At the rSCAN level, V2WB6 (vanadium tungsten boride) (R-3m) shows a ΔHf of -0.56 eV per atom.

At the PET-OMat-S (machine-learned potential) level, ordered Mg0.5Cd0.5O (R3m) (+3.6% biaxial strain in the (0001) plane) shows a strain energy Es of 18.41 meV/atom and an average in-plane normal stress (+ tensile, − compressive) of 5.435 GPa.

According to SevenNet-0 (machine-learned potential), Cs2K2ZnAs2 (R-3m) has a ΔHf of -0.43 eV per atom.

According to GGA-PBEsol, ScInF4 (scandium indium fluoride) (C2/c) has a bulk elastic modulus of 23 GPa.

At the PBEsol+D3(BJ) level, Na2ZnSnS4 (sodium zinc tin sulfide) (I-42m) shows a c11 of 48.14 GPa, a c12 of 48.74 GPa, a c13 of 37.20 GPa, a c33 of 81.68 GPa and a c44 of -10.48 GPa.

At the r²SCAN level, VWN (vanadium tungsten nitride) (P31m) shows an electron-phonon resistivity at 300 K of 60.7 uOhm cm.

According to PET-MAD-S 1.6 (machine-learned potential), ordered Sc2In0.5Al0.5 (P-6m2) has a lowest optical phonon frequency at Γ (imaginary shown as negative) of 76.03 cm-1.

According to r2SCAN+D3(BJ)-ATM, RbAuSeTe2 (C2/c) (remark: doubtful) has a one-third of the trace of the high-frequency dielectric tensor of 9.017 and a direction-averaged n(0) of 3.003.

At the r²SCAN level, the Hf-Pd-Cu-In compound HfPdCuIn (F-43m) (+1.5% biaxial strain in the (110) plane) shows a lowest optical phonon frequency at Γ (imaginary shown as negative) of 96.84 cm-1.

According to MN12-L, β-MoSi2 (P6222) has a calculated energy gap of 0.19 eV.

According to LDA, the Y-Co-Al compound Y2CoAl3 (Cm) (remark: doubtful: it includes the strain energy of another functional's geometry) has a ΔHf of -0.44 eV per atom.

According to GGA-PBEsol, the Pt-Pd-Au compound Pt4Pd3Au5 (Cm) has a ΔHf of -0.03 eV per atom.

At the M06-SX level, Fr2CuAgO4 (francium copper silver oxide) (Amm2) (remark: doubtful: it includes the strain energy of another functional's geometry) shows a FrCuO2–FrAgO2 mixing energy (Cmcm endmembers as reference) of 9.810 meV/atom.

According to rev-vdW-DF2, HfZr2Al (I4/mmm) has an atomic volume of 20.6 Å³/atom.

According to rSCAN, the V-Ir-Ga compound VIr2Ga (Fm-3m) has a calculated energy gap of 0.00 eV.

According to GGA-PBEsol, CaSiGeO5 (C2/c) has an atomic volume of 10.8 Å³/atom.